Simulation summary

Q: What does r2SCAN give for Mn on Hf's site in HfZrO4 (space group P-1) (an ordered alloy)?
A: The local magnetic moment on the Mn atom in charge state +1, within its PAW sphere is 2.89 μ_B, the local magnetic moment on the Mn atom in charge state 0, within its PAW sphere is 2.92 μ_B, the local magnetic moment on the Mn atom in charge state -1, within its PAW sphere is 3.74 μ_B and the local magnetic moment on the Mn atom in charge state -2, within its PAW sphere is 4.52 μ_B.